amorphous oxide of In and Zn in the atomic ratio 5:1, In atom (bonded to 6 O at 2.14 to 2.28 Å), quenched sample no. 5, free of defects / r2SCAN with semicore states (remark: such values missed their lab check, which had only other elements; a learned potential made the glass) / quadrupole coupling C_Q of ¹¹⁵In 140 MHz
amorphous oxide of In and Ga in the atomic ratio 1:1, In atom (bonded to 5 O; 3.86 Å from the defect) at an O vacancy with one H 2.4 Å away (charge -1; as H on metal; the missing O was bonded to 1 In and 2 Ga; the metals nearest to the vacant site are Ga at 1.3 Å, In at 1.9 Å, Ga at 2.2 Å, Ga at 3.6 Å and In at 3.6 Å) / HSE06 on r2SCAN geometries (remark: such values missed their lab check, which had only other elements; a learned potential made the glass; metals trap two of the electrons, and in HSE06 such forms are almost never as stable as charge +1) / quadrupole coupling C_Q of ¹¹⁵In 233 MHz